Simulation summary

When an In atom (bonded to 5 O; to 6 O without the defect; 2.19 Å from the defect) at an O vacancy (charge +2; the missing O was bonded to 3 In and 1 Ga; nearest metals Ga at 2.2 Å, In at 2.2 Å, In at 2.3 Å, In at 2.6 Å and Ga at 3.4 Å) in InGaZnO4 in the amorphous phase is calculated with r²SCAN (remark: such values missed their lab check, which had only other elements; a learned potential made the glass), the ¹¹⁵In nuclear quadrupole coupling constant (C_Q) is 195 MHz and the EFG asymmetry parameter η is 0.24.